PtTe (space group P6_3/mmc), (10-10) slab, 14.6 Å thin film / GGA-PBE / WF 4.6 eV
FeCoB (space group Ima2), (010) slab, 10.1 Å thin film / GGA-PBE / WF 3.8 eV
PdSi (space group P4/nmm), (001) slab, 15.1 Å thin film / r²SCAN / WF 4.1 eV
YBiSSe2 (space group R3m), isolated sheet, number of layers: 3 / LDA (remark: doubtful) / WF 4.1 eV
RhPt (space group R-3m), (10-10) surface, 5.5 Å film / GGA-PBEsol / WF 5.3 eV
TaNbC (space group P3m1), (11-20) surface, 6.2 Å film / GGA-PBEsol / WF 3.6 eV
SnBi, (100)-oriented film, with a thickness of about 9 Å / r²SCAN / WF 4.3 eV
PtCu2Al2, (001)-oriented film, thickness ≈ 13 Å, indexed as {110} in the underlying tetragonal cell, Ag substituted for the outermost Cu / r²SCAN / WF 3.6 eV
pilsenite (Bi4Te3), (11-20) slab, 6.7 Å thin film / GGA-PBEsol / WF 4.3 eV
Si3H, neutral Si vacancy (site 2 of 3) in a sheet, 32-atom cell / GGA-PBEsol / WF 4.7 eV
NiCu2Al (space group R-3m), (11-20) surface, 3.9 Å film / r²SCAN / WF 4.5 eV
TaW3S8, isolated sheet / GGA-PBEsol / WF 5.8 eV
B1 NbC, (001) slab, 9.0 Å thin film / GGA-PBEsol / WF 3.7 eV; vs experiment: NbC (Fm-3m): work function = 4.02 eV (298 K)
Bi-I, (11-20) slab, 13.7 Å thin film / LDA / WF 4.3 eV; vs experiment: Bi (α-As type, R-3m): work function = 4.3 eV
rock-salt ZrC (space group Fm-3m), (110) surface, 6.6 Å film / GGA-PBEsol / WF 3.1 eV; vs experiment: ZrC (Fm-3m): work function = 3.8 eV
TiNbC2 (space group R-3m), (11-20) slab, 6.2 Å thin film / GGA-PBEsol / WF 4.0 eV
TiZrC2 (space group P4/mmm), (110) slab, 11.4 Å thin film / r2SCAN+D3(BJ)-ATM / WF 4.1 eV
RuCoNiSi6 (space group Imm2), (100) surface, 3.8 Å film / LDA / WF 4.8 eV
B-phase VO2, (001) slab, 18.5 Å thin film / r²SCAN / WF 5.0 eV; vs experiment: VO2 (P21/c): work function = 4.81 eV
PtAl2, (110)-oriented film, ~8 Å thick, outermost Al replaced by In / WC / WF 4.4 eV
half-Heusler TaFeSb, (110) slab, 10.5 Å thin film / r²SCAN (remark: doubtful) / WF 4.1 eV
MnFe3 (space group C2/m), (010) surface, 4.8 Å film / LDA (remark: doubtful) / WF 4.9 eV
VWSi4 (space group C2/m), (110) slab, 11.7 Å thin film / LDA / WF 5.1 eV
1T-PtSe2 (space group P-3m1), sheet, 3 layers / LDA (remark: doubtful) / WF 5.0 eV
TaNbC2 (space group P-6m2), (11-20) slab, 5.5 Å thin film / LDA / WF 4.2 eV
CrFeAs2 (space group Pmc21), (010) surface, 12.1 Å film / GGA-PBEsol / WF 3.9 eV
breithauptite (NiSb) (space group P63/mmc), (11-20) surface, 5.9 Å film / r²SCAN / WF 4.6 eV
NiAs-type RhBi, (10-10) slab, 10.9 Å thin film / GGA-PBE / WF 4.3 eV
t-Te, (10-11) slab, 14.8 Å thin film / revPBE / WF 4.5 eV; vs experiment: Te (P3121): work function = 4.7 eV (contact potential)
Lu2Al2GeSi (space group Imm2), (100) surface, 7.9 Å film / GGA-PBEsol / WF 3.7 eV
SnGeTe3Se, isolated sheet / GGA-PBEsol (remark: doubtful) / WF 5.0 eV
MoSe2, Nb_Mo defect in a sheet, 14.3% Nb doping / GGA-PBE / WF 5.4 eV